SnSr6SiO2 (Fm-3m) by PBEsol+D3(BJ) (remark: doubtful: the cell and its end members may not have kept one structure) → energy of mixing from Sr3SnO and Sr3SiO in the Pm-3m structure 4.393 meV/atom